First-principles data

compound & symmetry & system & theory & separation of the neighboring silicon atoms pulled apart most when sheared to 35% strain [Å] & separation of the neighboring silicon atoms pulled apart most when sheared to 38.5% strain [Å] & separation of the neighboring silicon atoms pulled apart most when sheared to 42% strain [Å] & separation of the neighboring silicon atoms pulled apart most when sheared to 45.5% strain [Å] \\
\hline
Si & Fd3̄m & ordered alloy with tellurium at a site fraction x = 1/16 on the silicon sublattice, charge-neutral Si₁₅Te cell with F4̄3m symmetry, sheared on the (111) plane in the [112̄] direction, remaining stresses relaxed to zero & r2SCAN meta-GGA & 2.415 & 2.427 & 2.441 & 2.454 \\